Calculations on rhombohedral Sc₂Pd₄ZnIn [R-3m, no. 166] (+0.75% biaxial strain in the (11-20) plane) with r²SCAN yield a lattice parameter a of 4.565 Å, a c lattice constant of 22.53 Å, a density ρ of 8.589 g cm⁻³, a ⟨dNN⟩ of 2.730 Å, a minimum first-shell distance around Zn of 2.713 Å and a longest center-to-vertex distance in the Zn coordination polyhedron of 2.800 Å. With r²SCAN, we obtain for monoclinic SrCd₂YTe₄ [P2/m, no. 10] a lattice parameter a of 7.769 Å, a length of lattice vector b of 4.413 Å, a c lattice constant of 7.962 Å, a density ρ of 5.880 g cm⁻³ and a ⟨dNN⟩ of 3.125 Å. Calculations on triclinic Ge₃SiC₂ [P1, no. 1] (at 5 GPa) with r²SCAN yield a lattice parameter a of 3.391 Å, a length of lattice vector b of 4.927 Å, a c lattice constant of 5.902 Å, a density ρ of 5.249 g cm⁻³ and a ⟨dNN⟩ of 1.845 Å. Calculations on monoclinic TaPtS₂Se₂ [P2/m, no. 10] (at 8 GPa) with r2SCAN+D3(BJ) yield a lattice parameter a of 5.341 Å, a length of lattice vector b of 3.496 Å, a c lattice constant of 5.912 Å, a density ρ of 9.000 g cm⁻³, a ⟨dNN⟩ of 2.446 Å and a minimum first-shell distance around Se of 2.563 Å.